First-principles data

With DFT (PBEsol), we obtain for tetragonal Pb2ZrHfO6 (space group I4mm, No. 107) a directionally averaged hole effective mass (harmonic mean) of 0.559 m0.
With DFT (PBEsol), we obtain for K3SbS4 (space group I-43m) a directionally averaged hole effective mass (harmonic mean) of 1.476 m0.
Calculations on rhombohedral Ge5SiN8 (space group R-3m, No. 166) (-1.2% uniaxial strain along [1-100]) with rSCAN (remark: doubtful) yield a directionally averaged hole effective mass (harmonic mean) of 0.775 m0.
With PBE+D3(BJ), we obtain for hexagonal BiNbC2 (space group P6_3mc, No. 186) (at 0.5 GPa) (remark: doubtful: the gap is so narrow that the bands may be inverted) a directionally averaged hole effective mass (harmonic mean) of 0.331 m0.
Calculations on rhombohedral Cd5S3Se2 (space group R3m, No. 160) with DFT-LDA yield a directionally averaged hole effective mass (harmonic mean) of 0.191 m0.
With RPBE, we obtain for Si3N4 (space group P31c) (on the lattice of Ge3N4) a directionally averaged hole effective mass (harmonic mean) of 1.473 m0.
Calculations on trigonal SnSiC2 (space group P3m1, No. 156) (+1.2% biaxial strain in the (0001) plane) with RPBE yield a directionally averaged hole effective mass (harmonic mean) of 0.441 m0.
Calculations on tetragonal HfTiC2O8 (space group I-4m2, No. 119) (at 1.5 GPa) with vdW-DF-cx yield a directionally averaged hole effective mass (harmonic mean) of 1.951 m0.
Calculations on BaLaBiI8 (space group C2) with PBEsol+D3(BJ) (remark: doubtful) yield a directionally averaged hole effective mass (harmonic mean) of 0.816 m0.
With MS2, we obtain for tetragonal Cs2SnBrClI4 (space group I4mm, No. 107) (+3% biaxial strain in the (001) plane, other dimensions held) (remark: doubtful) a directionally averaged hole effective mass (harmonic mean) of 1.028 m0.
With DFT-LDA, we obtain for monoclinic CuGaCl4 (space group C2/m, No. 12) (remark: doubtful) a directionally averaged hole effective mass (harmonic mean) of 5.138 m0.
Calculations on alpha-LiAlO2 (at 6 GPa) with r2SCAN+D3(BJ) yield a directionally averaged hole effective mass (harmonic mean) of 1.682 m0.
Calculations on ZrSiO4 (space group Pmn21) with DFT (PBEsol) yield a directionally averaged hole effective mass (harmonic mean) of 1.817 m0.
Calculations on cubic Ti5SiN8 (space group F-43m, No. 216) (+2% biaxial strain in the (001) plane) with DFT (PBEsol) (remark: doubtful: the gap is so narrow that the bands may be inverted) yield a directionally averaged hole effective mass (harmonic mean) of 0.534 m0.
Calculations on trigonal Mg8S5Se3 (space group P3m1, No. 156) with vdW-DF-cx yield a directionally averaged hole effective mass (harmonic mean) of 0.773 m0.
Calculations on trigonal Al6PAs5 (space group P3m1, No. 156) with revPBE+D3 yield a directionally averaged hole effective mass (harmonic mean) of 0.274 m0.
With DFT (PBEsol), we obtain for monoclinic H2ZnSiO4 (space group Pm, No. 6) a directionally averaged hole effective mass (harmonic mean) of 1.311 m0.
With GLLB-SC, we obtain for YAlO3 (space group Imma) (+2% biaxial strain in the (001) plane) (remark: doubtful) a directionally averaged hole effective mass (harmonic mean) of 1.835 m0.
Calculations on LiBiO3 (space group R-3c) with WC (remark: doubtful) yield a directionally averaged hole effective mass (harmonic mean) of 2.867 m0.
Calculations on tetragonal LaGe2TaO8 (space group I-4m2, No. 119) with DFT (PBE) (remark: doubtful) yield a directionally averaged hole effective mass (harmonic mean) of 0.880 m0.
With GLLB-SC, we obtain for trigonal GeSi3C4 (space group P3m1, No. 156) (-0.75% uniaxial strain along [0001]) a directionally averaged hole effective mass (harmonic mean) of 0.722 m0.
With optB88-vdW, we obtain for cubic Pb2LaNbO6 (space group Fm-3m, No. 225) a directionally averaged hole effective mass (harmonic mean) of 0.562 m0.
With DFT (PBEsol), we obtain for rhombohedral Na2Zr3Cl8 (space group R3m, No. 160) a directionally averaged hole effective mass (harmonic mean) of 2.231 m0.
With PBE+D3(BJ), we obtain for monoclinic BiSbSe3 (space group Cm, No. 8) (remark: doubtful: the gap is so narrow that the bands may be inverted) a directionally averaged hole effective mass (harmonic mean) of 0.377 m0.
Calculations on rhombohedral Sc5Ga2N7 (space group R-3m, No. 166) (+1.5% biaxial strain in the (0001) plane, other dimensions held) with DFT (PBE) yield a directionally averaged hole effective mass (harmonic mean) of 0.622 m0, a strain energy of 7.378 meV atom⁻¹ and an average in-plane stress (σ_xx + σ_yy)/2 (tensile > 0) of 7.191 GPa.
With PBE+D2, we obtain for tetragonal ZnSnO2 (space group P4mm, No. 99) (remark: doubtful) a directionally averaged hole effective mass (harmonic mean) of 1.584 m0.
Calculations on tetragonal Cs3Ca2Cl7 (space group I4/mmm, No. 139) (on the lattice of Rb3Ca2Cl7) with DFT (PBEsol) (remark: doubtful) yield a directionally averaged hole effective mass (harmonic mean) of 2.155 m0.
With r2SCAN meta-GGA, we obtain for SrCaTi2O6 (space group P4mm) (on the lattice of SrPbTi2O6) a directionally averaged hole effective mass (harmonic mean) of 1.390 m0.
With SCAN, we obtain for trigonal Al4Te2SeS (space group P3m1, No. 156) a directionally averaged hole effective mass (harmonic mean) of 0.348 m0.
Calculations on Cd2Zn3Se4Te (space group Imm2) (+3% biaxial strain in the (001) plane, other dimensions held) with DFT (PBE) (remark: doubtful) yield a directionally averaged hole effective mass (harmonic mean) of 0.145 m0.
With WC, we obtain for cubic Cu2S (space group Pn-3m, No. 224) a directionally averaged hole effective mass (harmonic mean) of 0.514 m0, an elastic constant C11 of 73.97 GPa, an elastic constant C12 of 75.33 GPa and an elastic constant C44 of -3.25 GPa. In the lab, Cu2S (α, orthorhombic) shows a hole mass of 1.8 m_e.
With DFT (PBEsol), we obtain for chalcopyrite-type ZnSnP2 (+0.8% biaxial strain in the (100) plane) a directionally averaged hole effective mass (harmonic mean) of 0.134 m0, a strain energy of 0.898 meV atom⁻¹ and an average in-plane stress (σ_xx + σ_yy)/2 (tensile > 0) of 0.844 GPa.